Computed values

At the HSE06 on r2SCAN+rVV10 geometries level, a T-phase (P42/nmc) HfO2 (101) film with 3 layers of metal ions and vacuum on both sides ((a, b, c) = (3.6, 3.6, 5.2) Å for indexing, 2:1 F-for-O exchange on both faces, 4 O replaced per face per 45 Å² cell) (remark: not checked against measurements) shows a parent bulk phase energy with the monoclinic (P21/c) bulk set to zero of 154.7 meV per cation.
According to r2SCAN+rVV10, a free-standing (010) film of 3 cation layers cut from polar orthorhombic (Pca21) ZrO2 (polar axis c, bare) (remark: not checked against measurements) has a parent bulk phase energy with the monoclinic (P21/c) bulk set to zero of 34.8 meV per cation.
According to one-shot HSE06 on r2SCAN+rVV10 orbitals and geometries, a T-phase (P42/nmc) Hf0.5Zr0.5O2 (001) film with 6 layers of metal ions and vacuum on both sides (orientation referred to a 3.6 Å × 3.6 Å × 5.2 Å cell, cation planes alternately Hf and Zr, 1 surface O per 26 Å² on each face replaced with 2 Cl apiece) (remark: not checked against measurements) has a parent bulk phase energy with the monoclinic (P21/c) bulk set to zero of 125.5 meV per cation.